Y₂Re₄Si₂BC [C2/m]
functional: r²SCAN+rVV10
remark: doubtful: it includes the strain energy of another functional's geometry
excess enthalpy over a mechanical mixture of Cmcm YRe₂SiC and Cmcm YRe₂SiB: -15.28 meV/atom